DFT results

Crystal & Theory & Remark & Energy of reaction with all species adsorbed separately [eV] \\
\hline
the reaction HBr* → Br* + H* on Mo(110) & optB88-vdW//rev-vdW-DF2 & not checked against measurements & -2.56 \\
O-transfer step from adsorbed OOH to the Ru(0001) surface, OOH* → OH* + O* & rev-vdW-DF2 & not checked against measurements; a bond is so stretched that an adsorbate may be little more than its pieces & -3.78 \\